DFT results

We ran LDA on r2SCAN+rVV10 geometries on a substrate-free ZrO2 film 6 cation layers thick, cut parallel to the (001) plane of the tetragonal P42/nmc crystal (indexed using lattice constants 3.6 × 3.6 × 5.2 Å, double-sided O adsorption as peroxo species, +1 O per face per lateral cell of 26 Å²) (remark: not checked against measurements; the bare film is only metastable) and found that its adsorption energy per O atom as peroxide, relative to the bare film and O2 (negative if favorable) is -0.458 eV.

We ran RPBE//r2SCAN+rVV10 on the etch step *AsH2 + *AsH → *As + AsH3(g) (AsH3 forming from AsH2 and a neighbouring AsH; once the site has reacted with 3 HCl) on GaAs(110) (clean surface) (simulation cell of 1.35 nm²) (remark: not checked against measurements; the initial surface may have a lower form) and found that its Ea is 1.38 eV.

We ran DD-RSH-CAM on As at the Ga position in GaAl3P4 (P-43m, No. 215) (atomically ordered alloy) and found that its emission bandwidth at room temperature for electron capture by a center of charge +2 is 0.28 eV.

We ran HSE06 on r2SCAN geometries on an O atom (bonded to 1 In and 2 Ga at 1.86 to 2.29 Å) in amorphous InGaO_x (In/Ga = 1/2) (quenched structure 5, no defects) (remark: such values missed their lab check; a learned potential made the glass) and found that its ¹⁷O NMR quadrupolar coupling parameter C_Q is 6.68 MHz.

We ran rev-vdW-DF2//r2SCAN+rVV10 on the reaction HfI2* + F* + HI(g) → HfI3* + HF(g) at a top Hf atom (originally bonded to 6 F) on amorphous HfOF2 (a-HfOF2) (surface area of 1.39 nm² per cell) (remark: not checked against measurements; a state may be metastable; one site of one small amorphous model) and found that its ligand uptake energy (negative = exothermic) is 0.45 eV.

When TaAl3(101) surface (I4/mmm, No. 139) (D022 structure, 17.5 Å slab, with a stepped cut in a cell of 5.04 × 7.40 Å at 73°, for the outermost Al atom) is calculated with r2SCAN (remark: r2SCAN probably overstates the clean faces' magnetism), the QTAIM atomic charge is 0.04 e, the nearest-neighbor Al-Al distance is 2.694 Å and the atomic moment μat is 0.00 Bohr magnetons.

When vacancy-mediated Zn diffusion in Mo2C (Pbcn, No. 60) (substituting for Mo, with an Mo vacancy partner, cell setting a < c < b, rich conditions bounded by the elemental phases or by spontaneous vacancy formation, other compounds neglected) is calculated with optB86b-vdW on r2SCAN geometries (remark: the same calculation in r2SCAN missed its lab check; diffusion in real samples may be far faster), the activation energy of diffusion with equilibrium vacancies, Mo-rich is 5.29 eV and the activation energy of diffusion with equilibrium vacancies, C-rich is 5.01 eV.

When an N atom (bonded to 2 C and Hf) of intact adsorbed Hf(NMe2)4 on bare, unpassivated (10-10) AlN (surface coverage 0.59 nm⁻²) is calculated with r2SCAN ΔSCF on r2SCAN+rVV10 geometries (remark: not checked against measurements; partly dissociated, with a bond stretched by over 18%), the N 1s binding energy shift relative to N bonded to 2 C and one Hf in gas-phase TDMAH is 0.12 eV, the initial-state term of ΔEB(N 1s), referenced to N coordinated to 2 C and Hf in the free Hf(NMe₂)₄ molecule is 1.11 eV and the final-state (FS) term of the N 1s CLS vs. N coordinated by 2 C and Hf in a free TDMAH molecule is -0.99 eV.

We ran r2SCAN on polar Pca2₁ Hf0.5Zr0.5O2 containing Mg on 6.25% of cation sites together with compensating O-site vacancies on 3.12% of O sites (εxx = εyy = 0% referred to the polar phase's (111) plane, this phase's own lowest-energy orientation, one SQS realization, Hf15Zr15Mg2O62) (remark: not checked against measurements) and found that its min(apc, bpc, cpc) is 5.063 Å, its pseudocubic lattice parameter bpc, with apc ≤ bpc ≤ cpc is 5.077 Å and its largest of the three pseudocubic cell lengths is 5.246 Å.

When Li at the Zn position complexed with a Zn-site vacancy in ZnO (charge -1, spin 1, about C1 symmetry, nucleus: Zn with 4 O at 1.93 to 2.01 Å, 3.97 Å from the atom with the most spin) is calculated with DD-PBE0 on HSE06 geometries (remark: the isotropic part lacks core polarization), the a_iso(⁶⁷Zn) is -8.97 MHz and the Zn-67 anisotropic HFCC A_dip (A∥ = A_iso + 2A_dip) is 1.11 MHz.

We ran optB88-vdW//rev-vdW-DF2 on Hf(NH2)(HI)I3(ads) → Hf(NH2)I3(ads) + HI(ads) on mixed-terminated (Hf/N) HfN(100) (remark: the same calculation in rev-vdW-DF2 missed its lab check; freeing the products takes more than this barrier; only an estimate, as no saddle converged; a reactant or product has no intact minimum) and found that its activation barrier relative to the adsorbed reactant is 0.15 eV.

When an O atom (bonded to 3 Ga; 3.54 Å from the defect) at an O vacancy (charge 0; the missing O was bonded to 2 Ga and 1 Zn; nearest metals Zn at 1.3 Å, Ga at 1.5 Å, Ga at 2.9 Å, Ga at 3.2 Å and Ga at 3.3 Å) in amorphous In-Ga-Zn-O (In:Ga:Zn = 1:4:1) is calculated with r2SCAN (remark: not checked against measurements; a learned potential made the glass; with the core hole its sign may differ), the O 1s BE shift (initial state only) vs. mean O BE of the defect-free film is 0.83 eV and the O 1s binding energy shift without final-state effects, relative to the same atom in the absence of the defect is -0.07 eV.

We ran rev-vdW-DF2//r2SCAN+rVV10 on acetic acid adsorbed on amorphous Si3N4 with 4.3 F and 4.3 NH per nm² (adsorbed without dissociation, 0.86/nm²) (remark: not checked against measurements; one small patch, and a learned potential made the glass; the surface is metastable, as it has a lower form; at best metastable, as a reacted form is lower in r2SCAN+rVV10) and found that its Ead (negative values indicate attraction to the surface) is -0.72 eV.

When the gas-phase dissociation SeMe(OSiMe3) → SeMe + OSiMe3 is calculated with ωB97M-V//ωB97X-D3(BJ) (remark: not checked against measurements), the bond dissociation energy at 0 K is 2.76 eV.

We ran DD-PBE0 on HSE06 geometries on a substitutional Al dopant complexed with a substitutional S dopant in Ge (at the measured lattice, charge 0, spin 1/2, about C3v symmetry, nucleus: S with 1 Al at 2.41 Å and 3 Ge at 2.51 to 2.52 Å, part of the defect, 2.51 Å from the atom with the most spin) (remark: the cell is far too small for this state; sensitive to the k-mesh) and found that its ³³S nuclear quadrupole coupling constant is 7.98 MHz and its spin density integrated over the atom's Voronoi cell is 0.054 electrons.

When B at the Si position complexed with La at the Hf position in zircon-type HfSiO4 (charge 0, Cs symmetry, local vibrational mode: the highest of 3) is calculated with r2SCAN (remark: its lab check passed, but had no case like this), the Δω_harm (¹¹B→¹⁰B at defect B) is 38.6 cm⁻¹.